Computed values

monoclinic Be1 F6 Lu1 Rb1 (P21/m, No. 11) | r2SCAN | electron density-of-states effective mass: 0.56 m_e | conduction band effective density of states N_c at 300 K: 1.1e+19 cm⁻³ | gap to the next-higher conduction band: 0.95 eV | hole effective mass m_h*: 32 m_e | DOS effective mass m*_DOS (holes): 19 m_e | valence-band effective DOS at 300 K: 2.1e+21 cm⁻³
MgFeSiO4 olivine | r²SCAN+U | electron density-of-states effective mass: 4.5 m_e | conduction band effective density of states N_c at 300 K: 2.4e+20 cm⁻³ | energy separation to the next conduction band of the same spin: 0.00 eV | hole effective mass m_h*: 46 m_e | DOS effective mass m*_DOS (holes): 24 m_e | valence-band effective DOS at 300 K: 2.9e+21 cm⁻³
tetragonal Ag1 Gd5 S8 (I-4, No. 82) | r2SCAN | electron density-of-states effective mass: 0.61 m_e | conduction band effective density of states N_c at 300 K: 1.2e+19 cm⁻³ | energy separation to the next conduction band of the same spin: 0.27 eV | exchange splitting between the conduction band minima of the two spin channels: 0.14 eV | hole effective mass m_h*: 1.3 m_e | DOS effective mass m*_DOS (holes): 2.0 m_e
monoclinic Ba2 O18 Te3 V4 (C2/c, No. 15) | r2SCAN | electron density-of-states effective mass: 9.3 m_e | conduction band effective density of states N_c at 300 K: 7.2e+20 cm⁻³ | gap to the next-higher conduction band: 0.00 eV | hole effective mass m_h*: 9.5 m_e | DOS effective mass m*_DOS (holes): 10 m_e | valence-band effective DOS at 300 K: 8.5e+20 cm⁻³
C9H13AgBr2N4S (P-1) | r²SCAN+rVV10 | electron density-of-states effective mass: 8.7 m_e | conduction band effective density of states N_c at 300 K: 6.4e+20 cm⁻³ | gap to the next-higher conduction band: 0.00 eV | hole effective mass m_h*: 16 m_e | DOS effective mass m*_DOS (holes): 8.0 m_e | valence-band effective DOS at 300 K: 5.7e+20 cm⁻³
rhombohedral Cs2 O12 V1 W3 (R-3m, No. 166) | r²SCAN+U | electron density-of-states effective mass: 1.4 m_e | conduction band effective density of states N_c at 300 K: 3.9e+19 cm⁻³ | energy separation to the next conduction band of the same spin: 0.00 eV | exchange splitting between the conduction band minima of the two spin channels: 0.32 eV | hole effective mass m_h*: 3.6 m_e | DOS effective mass m*_DOS (holes): 1.8 m_e
orthorhombic B1 Ca1 O4 Sc1 (Pnma, No. 62) | r2SCAN | electron density-of-states effective mass: 3.7 m_e | conduction band effective density of states N_c at 300 K: 1.8e+20 cm⁻³ | gap to the next-higher conduction band: 0.00 eV | hole effective mass m_h*: 3.4 m_e | DOS effective mass m*_DOS (holes): 3.4 m_e | valence-band effective DOS at 300 K: 1.6e+20 cm⁻³
triclinic Li1 O10 V4 (P1, No. 1) | r²SCAN+U | electron density-of-states effective mass: 5.7 m_e | conduction band effective density of states N_c at 300 K: 3.4e+20 cm⁻³ | energy separation to the next conduction band of the same spin: 0.04 eV | hole effective mass m_h*: 21 m_e | DOS effective mass m*_DOS (holes): 15 m_e | valence-band effective DOS at 300 K: 1.4e+21 cm⁻³
triclinic C20H14Br2O2 (P-1, No. 2) | r²SCAN+rVV10 | electron density-of-states effective mass: 7.5 m_e | conduction band effective density of states N_c at 300 K: 5.2e+20 cm⁻³ | gap to the next-higher conduction band: 0.01 eV | hole effective mass m_h*: 11 m_e | DOS effective mass m*_DOS (holes): 8.1 m_e | valence-band effective DOS at 300 K: 5.8e+20 cm⁻³
rhombohedral Fe1 O3 Ra1 (R3m, No. 160) | r²SCAN+U | electron density-of-states effective mass: 7.9 m_e | conduction band effective density of states N_c at 300 K: 5.6e+20 cm⁻³ | energy separation to the next conduction band of the same spin: 0.50 eV | hole effective mass m_h*: 19 m_e | DOS effective mass m*_DOS (holes): 21 m_e | valence-band effective DOS at 300 K: 2.4e+21 cm⁻³
orthorhombic Ag1 Mn1 S4 Zr1 (Imma, No. 74) | r2SCAN | electron density-of-states effective mass: 1.2 m_e | conduction band effective density of states N_c at 300 K: 3.2e+19 cm⁻³ | energy separation to the next conduction band of the same spin: 1.15 eV | hole effective mass m_h*: 0.84 m_e | DOS effective mass m*_DOS (holes): 1.2 m_e | valence-band effective DOS at 300 K: 3.2e+19 cm⁻³
Li2TlCrF6 (C2/c) | r²SCAN+U | electron density-of-states effective mass: 2.8 m_e | conduction band effective density of states N_c at 300 K: 1.2e+20 cm⁻³ | energy separation to the next conduction band of the same spin: 0.09 eV | exchange splitting between the conduction band minima of the two spin channels: 0.27 eV | hole effective mass m_h*: 6.1 m_e | DOS effective mass m*_DOS (holes): 5.3 m_e
RbVO2(SO4)·3H2O (P21) | r2SCAN | electron density-of-states effective mass: 9.6 m_e | conduction band effective density of states N_c at 300 K: 7.5e+20 cm⁻³ | gap to the next-higher conduction band: 0.00 eV | hole effective mass m_h*: 40 m_e | DOS effective mass m*_DOS (holes): 22 m_e | valence-band effective DOS at 300 K: 2.5e+21 cm⁻³
triclinic C4H10Cl3N2O2U (P-1, No. 2) | r²SCAN+rVV10 | electron density-of-states effective mass: 12 m_e | conduction band effective density of states N_c at 300 K: 9.9e+20 cm⁻³ | energy separation to the next conduction band of the same spin: 0.11 eV | DOS effective mass m*_DOS (holes): 22 m_e | valence-band effective DOS at 300 K: 2.6e+21 cm⁻³ | spacing between the uppermost valence band and the next one of like spin: 0.00 eV
triclinic Na1 O8 Pr1 Se2 (P-1, No. 2) | r2SCAN | electron density-of-states effective mass: 0.59 m_e | conduction band effective density of states N_c at 300 K: 1.1e+19 cm⁻³ | gap to the next-higher conduction band: 0.99 eV | hole effective mass m_h*: 5.8 m_e | DOS effective mass m*_DOS (holes): 6.3 m_e | valence-band effective DOS at 300 K: 4e+20 cm⁻³
monoclinic K3 Pa1 S6 Sn2 (C2/m, No. 12) | r²SCAN+rVV10 | electron density-of-states effective mass: 16 m_e | conduction band effective density of states N_c at 300 K: 1.6e+21 cm⁻³ | gap to the next-higher conduction band: 0.08 eV | hole effective mass m_h*: 0.91 m_e | DOS effective mass m*_DOS (holes): 2.4 m_e | valence-band effective DOS at 300 K: 9.2e+19 cm⁻³
triclinic C18H12CrF6 (P-1, No. 2) | r²SCAN+rVV10 | electron density-of-states effective mass: 1.7 m_e | conduction band effective density of states N_c at 300 K: 5.3e+19 cm⁻³ | gap to the next-higher conduction band: 0.45 eV | hole effective mass m_h*: 24 m_e | DOS effective mass m*_DOS (holes): 15 m_e | valence-band effective DOS at 300 K: 1.4e+21 cm⁻³
monoclinic Br6 K2 Na1 Rb3 (C2/m, No. 12) | r²SCAN+rVV10 | electron density-of-states effective mass: 0.38 m_e | conduction band effective density of states N_c at 300 K: 5.8e+18 cm⁻³ | gap to the next-higher conduction band: 1.93 eV | hole effective mass m_h*: 3.3 m_e | DOS effective mass m*_DOS (holes): 4.9 m_e | valence-band effective DOS at 300 K: 2.7e+20 cm⁻³
monoclinic Al1 B1 H1 O9 P2 Rb1 (P21/c, No. 14) | r2SCAN | electron density-of-states effective mass: 0.59 m_e | conduction band effective density of states N_c at 300 K: 1.2e+19 cm⁻³ | gap to the next-higher conduction band: 1.04 eV | hole effective mass m_h*: 6.2 m_e | DOS effective mass m*_DOS (holes): 12 m_e | valence-band effective DOS at 300 K: 9.9e+20 cm⁻³
CuInV4S8 (I-4m2) | r2SCAN | electron density-of-states effective mass: 4.4 m_e | conduction band effective density of states N_c at 300 K: 2.4e+20 cm⁻³ | energy separation to the next conduction band of the same spin: 0.02 eV | hole effective mass m_h*: 6.2 m_e | DOS effective mass m*_DOS (holes): 7.9 m_e | valence-band effective DOS at 300 K: 5.6e+20 cm⁻³
monoclinic Cs3 Np2 Se6 Tl1 (C2/m, No. 12) | r²SCAN+rVV10 | electron density-of-states effective mass: 13 m_e | conduction band effective density of states N_c at 300 K: 1.2e+21 cm⁻³ | energy separation to the next conduction band of the same spin: 0.05 eV | hole effective mass m_h*: 1.5 m_e | DOS effective mass m*_DOS (holes): 1.9 m_e | valence-band effective DOS at 300 K: 6.7e+19 cm⁻³
trigonal Cl9 Cs3 Ge2 Sr1 (P-3m1, No. 164) | r²SCAN+rVV10 | electron density-of-states effective mass: 0.63 m_e | conduction band effective density of states N_c at 300 K: 1.3e+19 cm⁻³ | gap to the next-higher conduction band: 0.08 eV | hole effective mass m_h*: 0.53 m_e | DOS effective mass m*_DOS (holes): 0.49 m_e | valence-band effective DOS at 300 K: 8.7e+18 cm⁻³
tetragonal Be1 Ga2 S4 (I-42m, No. 121) | r2SCAN | electron density-of-states effective mass: 0.29 m_e | conduction band effective density of states N_c at 300 K: 3.9e+18 cm⁻³ | gap to the next-higher conduction band: 0.65 eV | hole effective mass m_h*: 1.1 m_e | DOS effective mass m*_DOS (holes): 2.5 m_e | valence-band effective DOS at 300 K: 9.9e+19 cm⁻³
rhombohedral CmBN2 (R-3c, No. 167) | r2SCAN | electron density-of-states effective mass: 2.1 m_e | conduction band effective density of states N_c at 300 K: 7.7e+19 cm⁻³ | energy separation to the next conduction band of the same spin: 0.00 eV | hole effective mass m_h*: 2.7 m_e | DOS effective mass m*_DOS (holes): 8.9 m_e | valence-band effective DOS at 300 K: 6.7e+20 cm⁻³
manganese aluminum oxide spinel | r²SCAN+U | electron density-of-states effective mass: 0.39 m_e | conduction band effective density of states N_c at 300 K: 6e+18 cm⁻³ | energy separation to the next conduction band of the same spin: 1.49 eV | hole effective mass m_h*: 4.1 m_e | DOS effective mass m*_DOS (holes): 14 m_e | valence-band effective DOS at 300 K: 1.3e+21 cm⁻³
monoclinic Ge1 K1 La1 S4 (P21, No. 4) | r²SCAN+rVV10 | electron density-of-states effective mass: 1.9 m_e | conduction band effective density of states N_c at 300 K: 6.8e+19 cm⁻³ | gap to the next-higher conduction band: 0.28 eV | hole effective mass m_h*: 0.80 m_e | DOS effective mass m*_DOS (holes): 2.1 m_e | valence-band effective DOS at 300 K: 7.8e+19 cm⁻³
cubic Hg1 S4 Y2 (Fd-3m, No. 227) | r²SCAN+rVV10 | electron density-of-states effective mass: 0.15 m_e | conduction band effective density of states N_c at 300 K: 1.5e+18 cm⁻³ | gap to the next-higher conduction band: 1.56 eV | hole effective mass m_h*: 0.96 m_e | DOS effective mass m*_DOS (holes): 2.5 m_e | valence-band effective DOS at 300 K: 9.8e+19 cm⁻³
stibivanite (VSb2O5) (C2/c, No. 15) | r²SCAN+U | electron density-of-states effective mass: 3.6 m_e | conduction band effective density of states N_c at 300 K: 1.7e+20 cm⁻³ | energy separation to the next conduction band of the same spin: 0.00 eV | hole effective mass m_h*: 11 m_e | DOS effective mass m*_DOS (holes): 11 m_e | valence-band effective DOS at 300 K: 9.7e+20 cm⁻³
alpha-tellurium dioxide (P41212, No. 92) | r2SCAN | electron density-of-states effective mass: 2.7 m_e | conduction band effective density of states N_c at 300 K: 1.1e+20 cm⁻³ | gap to the next-higher conduction band: 0.71 eV | hole effective mass m_h*: 2.4 m_e | DOS effective mass m*_DOS (holes): 6.8 m_e | valence-band effective DOS at 300 K: 4.5e+20 cm⁻³
Ba2MgB2S6 (C2/m) | r2SCAN | electron density-of-states effective mass: 1.3 m_e | conduction band effective density of states N_c at 300 K: 3.9e+19 cm⁻³ | gap to the next-higher conduction band: 0.79 eV | hole effective mass m_h*: 0.87 m_e | DOS effective mass m*_DOS (holes): 2.5 m_e | valence-band effective DOS at 300 K: 1e+20 cm⁻³
monoclinic Cs1 Mo1 O8 P2 (P21/c, No. 14) | r²SCAN+U | electron density-of-states effective mass: 27 m_e | conduction band effective density of states N_c at 300 K: 3.4e+21 cm⁻³ | energy separation to the next conduction band of the same spin: 0.00 eV | hole effective mass m_h*: 5.8 m_e | DOS effective mass m*_DOS (holes): 11 m_e | valence-band effective DOS at 300 K: 8.9e+20 cm⁻³
monoclinic Cl2 Cu2 I1 Tl1 (P21/m, No. 11) | r²SCAN+rVV10 | electron density-of-states effective mass: 0.46 m_e | conduction band effective density of states N_c at 300 K: 7.9e+18 cm⁻³ | gap to the next-higher conduction band: 0.90 eV | hole effective mass m_h*: 3.8 m_e | DOS effective mass m*_DOS (holes): 5.7 m_e | valence-band effective DOS at 300 K: 3.4e+20 cm⁻³